| formula | space group | system | method | remark | result |
|---|---|---|---|---|---|
| baddeleyite-type HfO₂ | - | substitutional S impurity at the O site complexed with a missing O atom | HSE | a level of S_O–v_O may be missing | (+2/+4) thermodynamic transition level above the valence band edge 1.59 eV; (+2/+4) thermodynamic transition level below the conduction band edge 4.10 eV; (+1/+2) thermodynamic transition level above the valence band edge 4.29 eV; (+1/+2) thermodynamic transition level below the conduction band edge 1.40 eV; (0/+1) thermodynamic transition level above the valence band edge 4.43 eV; (0/+1) thermodynamic transition level below the conduction band edge 1.26 eV |
| LiCuO | No. 139 | missing Li atom | r²SCAN with HSE06 band edges | - | (−1/0) thermodynamic transition level above the valence band edge 0.21 eV; (−1/0) thermodynamic transition level below the conduction band edge 2.08 eV |
| marcasite FeTe₂ | No. 58 | substitutional Sb impurity at the Te site | HSE | - | (−1/0) thermodynamic transition level above the valence band edge 0.00 eV; (−1/0) thermodynamic transition level below the conduction band edge 1.09 eV |
| zinc-blende AlAs | - | substitutional O impurity at the As site complexed with a substitutional Te impurity at the As site | r²SCAN | the host may rearrange around O_As–Te_As(0) | (0/+2) thermodynamic transition level above the valence band edge 0.69 eV |
| α-quartz SiO₂ | No. 154 | substitutional As impurity at the Si site complexed with a missing Si atom | PBE0 | As_Si–v_Si(-1) has rearranged away from the named sites; the host may rearrange around As_Si–v_Si(-1); As_Si–v_Si(-3) may not be converged | (−3/−1) thermodynamic transition level above the valence band edge 5.57 eV |
| Cs₃ZnH₅ | No. 140 | interstitial Zn | r²SCAN with HSE06 band edges | further charges may be stable | (0/+2) thermodynamic transition level above the valence band edge 2.13 eV; (0/+2) thermodynamic transition level below the conduction band edge 1.58 eV; (−1/0) thermodynamic transition level above the valence band edge 3.24 eV; (−1/0) thermodynamic transition level below the conduction band edge 0.47 eV |
| RbBiCr4O14 | P21/c | Pb on Bi's site | DD-RSH-CAM | - | (−1/+1) thermodynamic transition level above the valence band edge 2.14 eV; (−1/+1) thermodynamic transition level below the conduction band edge 2.71 eV |
| Y₄C₇ | No. 14 | substitutional Al impurity at the C site, Wyckoff 4e, x = 0.3, y = 0.65, z = 0.24 | DD-RSH-CAM | - | (−1/0) thermodynamic transition level above the valence band edge 0.22 eV; (−1/0) thermodynamic transition level below the conduction band edge 0.90 eV |
| tetragonal SiS2 | I-42d | B on Si's site | r²SCAN with HSE06 band edges | further charges may be stable | (0/+1) thermodynamic transition level above the valence band edge 0.94 eV; (0/+1) thermodynamic transition level below the conduction band edge 3.26 eV; (−1/0) thermodynamic transition level above the valence band edge 1.02 eV; (−1/0) thermodynamic transition level below the conduction band edge 3.18 eV |
| double perovskite Ca₃WO₆ | - | substitutional N impurity at the O site, Wyckoff 4e, x = 0.26, y = 0.73, z = 0.43 | HSE | - | (+2/+3) thermodynamic transition level above the valence band edge 1.85 eV; (+2/+3) thermodynamic transition level below the conduction band edge 2.89 eV |
| Au₂O(SeO₃)₂ | No. 32 | substitutional Cl impurity at the O site, 2a (0, 0, 0.69) | DD-RSH-CAM | - | (0/+1) thermodynamic transition level above the valence band edge 2.62 eV; (0/+1) thermodynamic transition level below the conduction band edge 1.54 eV; (−1/0) thermodynamic transition level above the valence band edge 2.87 eV; (−1/0) thermodynamic transition level below the conduction band edge 1.29 eV |
| chalcopyrite BeSnP₂ | - | missing Sn atom | r²SCAN with HSE06 band edges | further charges may be stable | (+1/+2) thermodynamic transition level above the valence band edge 0.02 eV; (+1/+2) thermodynamic transition level below the conduction band edge 1.62 eV; (0/+1) thermodynamic transition level above the valence band edge 0.35 eV; (0/+1) thermodynamic transition level below the conduction band edge 1.29 eV |
| CsRb₂CdH₅ | No. 140 | Rb antisite on the Cd site | HSE | - | (+1/+3) thermodynamic transition level above the valence band edge 1.28 eV; (+1/+3) thermodynamic transition level below the conduction band edge 2.51 eV; (−1/+1) thermodynamic transition level above the valence band edge 2.22 eV; (−1/+1) thermodynamic transition level below the conduction band edge 1.56 eV |
| La₃Ga₅SnO₁₄ | No. 150 | substitutional N impurity at the O site, 6g site at (0.08, 0.23, 0.76) | r²SCAN with HSE06 band edges | By its imaginary polar vibration the perfect crystal would distort at 0 K, and these numbers are for the undistorted form | (+2/+3) thermodynamic transition level above the valence band edge 1.03 eV; (+2/+3) thermodynamic transition level below the conduction band edge 4.15 eV; (−1/0) thermodynamic transition level above the valence band edge 2.31 eV; (−1/0) thermodynamic transition level below the conduction band edge 2.86 eV |
| BiSbTe₃ | No. 10 | substitutional Hf impurity at the Bi site | DD-RSH-CAM | further charges may be stable | (0/+1) thermodynamic transition level above the valence band edge 0.49 eV; (0/+1) thermodynamic transition level below the conduction band edge 0.00 eV |
| Sr2ScTaO6 | P21/c | W on Ta's site | HSE | - | (0/+1) thermodynamic transition level above the valence band edge 3.79 eV; (0/+1) thermodynamic transition level below the conduction band edge 1.30 eV; (−1/0) thermodynamic transition level above the valence band edge 4.30 eV; (−1/0) thermodynamic transition level below the conduction band edge 0.80 eV; (−2/−1) thermodynamic transition level above the valence band edge 4.85 eV; (−2/−1) thermodynamic transition level below the conduction band edge 0.24 eV |
| palmierite-type Ba₃(PO₄)₂ | - | missing Ba atom, 6c (0, 0, 0.21) | r²SCAN with HSE06 band edges | - | (−2/−1) thermodynamic transition level above the valence band edge 1.62 eV; (−2/−1) thermodynamic transition level below the conduction band edge 5.38 eV |
| NaZnPO4 | P21/c | Al on Zn's site | r²SCAN with HSE06 band edges | - | (−1/+1) thermodynamic transition level above the valence band edge 5.44 eV; (−1/+1) thermodynamic transition level below the conduction band edge 0.43 eV |
| CdGeN₂ | No. 122 | N antisite on the Ge site | r²SCAN with HSE06 band edges | - | (0/+1) thermodynamic transition level above the valence band edge 1.73 eV; (0/+1) thermodynamic transition level below the conduction band edge 0.29 eV |
| valentinite (Sb₂O₃) | - | substitutional N impurity at the O site, Wyckoff 8e, x = 0.15, y = 0.06, z = 0.86 | HSE | - | (−1/+1) thermodynamic transition level above the valence band edge 0.71 eV; (−1/+1) thermodynamic transition level below the conduction band edge 2.48 eV |
| ordered Hf₀.₅Zr₀.₅O₂ | No. 7 | substitutional La impurity at the Zr site complexed with a substitutional Mg impurity at the Hf site, atomically ordered alloy | HSE | the host may rearrange around La_Zr–Mg_Hf(+2); the host may rearrange around La_Zr–Mg_Hf(+1) | (+1/+2) thermodynamic transition level above the valence band edge 0.45 eV; (+1/+2) thermodynamic transition level below the conduction band edge 5.13 eV |
| O1-NiO₂ | No. 164 | substitutional N impurity at the O site | HSE | - | (−1/0) thermodynamic transition level above the valence band edge 1.58 eV; (−1/0) thermodynamic transition level below the conduction band edge 0.90 eV |
| rutile GeO₂ | No. 136 | substitutional As impurity at the Ge site complexed with a missing O atom | r²SCAN | - | (+1/+3) thermodynamic transition level above the valence band edge 0.55 eV; (−1/+1) thermodynamic transition level above the valence band edge 2.65 eV |
| Cd2(SO4)(OH)2 | C2/c | Cd vacancy | HSE | - | (+1/+2) thermodynamic transition level above the valence band edge 0.38 eV; (+1/+2) thermodynamic transition level below the conduction band edge 4.20 eV |